formula; symmetry; method; result
triclinic C₁₀H₁₈Cu₃N₄O₁₆P₄; P1̄; r2SCAN+rVV10; "bulk/shear modulus ratio 2.29; longitudinal elastic wave velocity (vl) 5.38 km/s; transverse speed of sound 2.83 km/s; Debye velocity 3.16 km/s; T_Debye 452 K; minimum lattice contribution to the thermal conductivity 1.4 W m⁻¹ K⁻¹"
tetragonal Hf₂ZrFe₃; P4/mmm; r2SCAN meta-GGA; computed band gap including spin-orbit coupling 0.00 eV
monoclinic HgTeCl; C2/m; r2SCAN+rVV10; "shortest Hg–Cl bond length 2.55 Å; shortest Hg–Te bond length 2.76 Å"
cubic K₄ScPu₃O₁₂; Im3̄m; r2SCAN meta-GGA; "shortest Pu–O bond length 2.03 Å; shortest Sc–O bond length 2.17 Å; shortest K–O bond length 2.97 Å"
cubic Li₂PdGa; F4̄3m; r2SCAN meta-GGA; "Pd 4d partial density of states at the Fermi level per eV per Pd atom 0.25; Ga 4s partial density of states at the Fermi level per eV per Ga atom 0.066; Ga 4p partial density of states at the Fermi level per eV per Ga atom 0.82"
Ta2Nb5Cr; Pbam; r2SCAN meta-GGA; computed band gap including spin-orbit coupling 0.00 eV
orthorhombic CoNi₁₄Cu; Amm2; r2SCAN meta-GGA; "bulk resistivity times mean free path along the axis where the product is largest 9.28 ×10⁻¹⁶ Ω m²; spin polarization of the current 65 %"
tetragonal Ta₂Ru₅GaB₂; P4/mbm; r2SCAN meta-GGA; "mean Bader effective charge QB of Ta 1.48 e; mean Bader effective charge QB of Ru -0.57 e; mean Bader effective charge QB of Ga 0.39 e; mean Bader effective charge QB of B -0.26 e"
orthorhombic NbRhZn₂; Pmmn; r2SCAN meta-GGA; "mean Bader effective charge QB of Nb 1.18 e; mean Bader effective charge QB of Rh -1.11 e; mean Bader effective charge QB of Zn -0.03 e"
hexagonal ScPdSn; P6̄2c; r2SCAN meta-GGA; volume 19 Å³/atom
A-site-ordered perovskite CeCu₃Cr₄O₁₂; -; r2SCAN+U; "log-log slope of magnetic moment versus volume 0.37; hydrostatic bulk modulus 228 GPa"
monoclinic SnAsTe₃; P2₁/m; r2SCAN+rVV10; "shear elastic modulus 11.7 GPa; Young's modulus of elasticity 31.1 GPa; Poisson's ratio 0.32; mass density 6.14 g/cm³; hydrostatic bulk modulus 27.9 GPa; universal anisotropy index A^U 2.8"
tetragonal Ag₃F₄; I4/mmm; r2SCAN meta-GGA; "colour parameter L* 14; CIELAB a* (+ red, − green) 5; CIE 1976 b* coordinate -26; C*ab 26"
monoclinic Sc₂Br₃Cl; C2/m; r2SCAN+rVV10 shifted to the HSE06 gap; "refractive index along the b axis at 589 nm 1.90; n(589 nm) for E ⊥ bc 2.09; nc(589 nm) 2.95"
monoclinic La₂Pt₂Ag₃; C2/m; r2SCAN meta-GGA; "La 5d partial density of states at the Fermi level per eV per La atom 0.65; La 4f partial density of states at the Fermi level per eV per La atom 0.071; Pt 5d partial density of states at the Fermi level per eV per Pt atom 0.18; Ag 4d partial density of states at the Fermi level per eV per Ag atom 0.040"
BaRhIrSn2; P4/nmm; r2SCAN meta-GGA; "shear elastic modulus 25.1 GPa; Young's modulus of elasticity 69.5 GPa; Poisson's ratio 0.38; mass density 9.54 g/cm³; hydrostatic bulk modulus 99.1 GPa; universal anisotropy index A^U 0.54"
LaMgPd5P2; P4/mmm; r2SCAN meta-GGA; "colour parameter L* 80; CIELAB a* (+ red, − green) 1; CIE 1976 b* coordinate 5; C*ab 5"
orthorhombic CuAu₈In₂; Immm; r2SCAN meta-GGA; "magnitude of the In quadrupole coupling constant 115 MHz; highest ν_NQR(In) 18.6 MHz"
monoclinic LiPdPaTe₃; P2₁/m; HSE06 hybrid DFT; "computed min. direct gap 0.95 eV; computed band gap including spin-orbit coupling 0.53 eV; computed minimum direct band gap with spin-orbit coupling 0.89 eV"
cubic Sr₂NiPtZn₆; Fm3̄m; r2SCAN meta-GGA; "real part of the dielectric function at 633 nm 6.1; optical dielectric constant (imaginary part, 633 nm) 14"
hexagonal K₃RaI₄; P6₃/mmc; r2SCAN+rVV10; radium site moment 0.20 Bohr magnetons
Tl2Pb(SeO4)2; R-3m; r2SCAN+rVV10; "Tl 6s orbital occupancy per atom 1.8; occupied Tl 6s band center relative to the valence band maximum -2.03 eV; Tl 6p orbital occupancy per atom 0.6; occupied Tl 6p band center relative to the valence band maximum -3.45 eV; Pb 6s orbital occupancy per atom 1.9; occupied Pb 6s band center relative to the valence band maximum -5.17 eV"
rhombohedral La₂ZnZrO₆; R3̄; r2SCAN + SOC; "valence-band spin splitting 0.00 meV; spin-splitting coefficient αVB 0.00 eV Å; conduction-electron spin splitting 0.00 meV; spin-splitting parameter α of the conduction band 0.00 eV Å"
tetragonal Rb₄PdSbCl₁₂; P4/mmm; r2SCAN+rVV10; "palladium site moment 0.07 Bohr magnetons; antimony site moment 0.11 Bohr magnetons"
monoclinic Cs₂Sn₂Sb₂Te; C2/m; r2SCAN+rVV10; "energy width ΔE of the hyperbolic window 0.18 eV; mean imaginary dielectric constant ε₂ due to interband transitions at wavelengths of 800 to 2500 nm 7.7"
La3Pd2Zn2Si4; Immm; r2SCAN meta-GGA; "reflectance at a wavelength of 450 nm 44 %; reflectance at a wavelength of 550 nm 46 %; reflectance at a wavelength of 633 nm 46 %; reflectance at a wavelength of 650 nm 46 %"
tetragonal YPd₅Au₂; I4/mmm; r2SCAN meta-GGA; "main component Vzz of the EFG tensor at Y 0.60 ×10²¹ V/m²; asymmetry parameter η of the Y EFG tensor 0.00"
tetragonal TiMn₂Pt₉; P4/mmm; r2SCAN meta-GGA; "Mn spin moment magnitude (with SOC) 4.09 Bohr magnetons; total spin moment M_spin with spin–orbit coupling (SOC) 9.42 μB per formula unit"
AgIrF6; I-4m2; r2SCAN meta-GGA; "computed min. direct gap 0.59 eV; computed band gap including spin-orbit coupling 0.23 eV"
EuHgSnS4; Ama2; r2SCAN+rVV10; formation enthalpy -1.0 eV/atom
Rb2TcI4Br2; C2/m; r2SCAN+rVV10; "electron density-of-states effective mass 4.3 m₀; effective density of states in the conduction band at room temperature 2.3e+20 per cm³; energy separation to the next conduction band of the same spin 0.01 eV; hole effective mass mh* 0.91 m₀; valence band DOS mass 1.5 m₀; effective valence band density of states (300 K) 4.5e+19 per cm³"
Rh4Ge3Si; Pm; r2SCAN meta-GGA; "Rh 4d partial density of states at the Fermi level per eV per Rh atom 0.56; Ge 4s partial density of states at the Fermi level per eV per Ge atom 0.046; Ge 4p partial density of states at the Fermi level per eV per Ge atom 0.28; Si 3p partial density of states at the Fermi level per eV per Si atom 0.24"